Computed values

Within optPBE-vdW, RhScMg (space group I4mm, #107) (remark: without LO-TO splitting) is found to have a highest-frequency Γ mode without LO–TO splitting of 303 cm⁻¹.
Si3C (space group P3m1) (at 20 GPa) was studied in WC, where its calculated band-gap energy equals 0.0 eV.